Computed values

Formula	Case	Method	Remark	Result
two-atom system of uncharged Ge and Cs in free space	lowest electronic state found, classical scattering by the repulsive part of the potential, Cs striking Ge at rest, by laboratory energy	scalar-relativistic r2SCAN	not checked against measurements	nuclear stopping cross section per target atom at a projectile energy of 283 eV 663 eV Å²; nuclear stopping cross section per target atom at a projectile energy of 849 eV 1210 eV Å²; nuclear stopping cross section per target atom at a projectile energy of 2830 eV 2220 eV Å²; nuclear stopping cross section per target atom at a projectile energy of 8490 eV 3480 eV Å²
an isolated pair of neutral Br and Tc atoms	lowest electronic state found, classical scattering by the repulsive part of the potential, Br striking Tc at rest, by laboratory energy	scalar-relativistic r2SCAN	not checked against measurements	nuclear stopping cross section per target atom at a projectile energy of 182 eV 416 eV Å²; nuclear stopping cross section per target atom at a projectile energy of 545 eV 796 eV Å²; nuclear stopping cross section per target atom at a projectile energy of 1816 eV 1430 eV Å²; nuclear stopping cross section per target atom at a projectile energy of 5448 eV 2250 eV Å²
two-atom system of uncharged Na and Cd in free space	lowest electronic state found, classical scattering by the repulsive part of the potential, Na striking Cd at rest, by laboratory energy	scalar-relativistic r2SCAN	not checked against measurements	nuclear stopping cross section per target atom at a projectile energy of 120 eV 122 eV Å²; nuclear stopping cross section per target atom at a projectile energy of 361 eV 215 eV Å²; nuclear stopping cross section per target atom at a projectile energy of 1205 eV 351 eV Å²; nuclear stopping cross section per target atom at a projectile energy of 3614 eV 498 eV Å²
two-atom system of uncharged Ne and Rh in free space	lowest electronic state found, classical scattering by the repulsive part of the potential, Ne striking Rh at rest, by laboratory energy	scalar-relativistic r2SCAN	not checked against measurements	nuclear stopping cross section per target atom at a projectile energy of 120 eV 103 eV Å²; nuclear stopping cross section per target atom at a projectile energy of 359 eV 181 eV Å²; nuclear stopping cross section per target atom at a projectile energy of 1196 eV 304 eV Å²; nuclear stopping cross section per target atom at a projectile energy of 3588 eV 429 eV Å²
two-atom system of uncharged O and Re in free space	lowest electronic state found, classical scattering by the repulsive part of the potential, Re striking O at rest, by laboratory energy	scalar-relativistic r2SCAN	not checked against measurements	nuclear stopping cross section per target atom at a projectile energy of 1264 eV 500 eV Å²; nuclear stopping cross section per target atom at a projectile energy of 3792 eV 954 eV Å²; nuclear stopping cross section per target atom at a projectile energy of 12639 eV 1700 eV Å²; nuclear stopping cross section per target atom at a projectile energy of 37916 eV 2490 eV Å²
two-atom system of uncharged Cu and Ge in free space	lowest electronic state found, classical scattering by the repulsive part of the potential, Cu striking Ge at rest, by laboratory energy	scalar-relativistic r2SCAN	not checked against measurements	nuclear stopping cross section per target atom at a projectile energy of 187 eV 332 eV Å²; nuclear stopping cross section per target atom at a projectile energy of 562 eV 642 eV Å²; nuclear stopping cross section per target atom at a projectile energy of 1875 eV 1160 eV Å²; nuclear stopping cross section per target atom at a projectile energy of 5625 eV 1760 eV Å²
two-atom system of uncharged B and In in free space	lowest electronic state found, classical scattering by the repulsive part of the potential, In striking B at rest, by laboratory energy	scalar-relativistic r2SCAN	not checked against measurements	nuclear stopping cross section per target atom at a projectile energy of 1162 eV 468 eV Å²; nuclear stopping cross section per target atom at a projectile energy of 3486 eV 792 eV Å²; nuclear stopping cross section per target atom at a projectile energy of 11621 eV 1230 eV Å²; nuclear stopping cross section per target atom at a projectile energy of 34864 eV 1560 eV Å²
two-atom system of uncharged Li and Sr in free space	lowest electronic state found, classical scattering by the repulsive part of the potential, Li striking Sr at rest, by laboratory energy	scalar-relativistic r2SCAN	not checked against measurements	nuclear stopping cross section per target atom at a projectile energy of 108 eV 31.5 eV Å²; nuclear stopping cross section per target atom at a projectile energy of 324 eV 45.6 eV Å²; nuclear stopping cross section per target atom at a projectile energy of 1079 eV 61.7 eV Å²; nuclear stopping cross section per target atom at a projectile energy of 3238 eV 66.8 eV Å²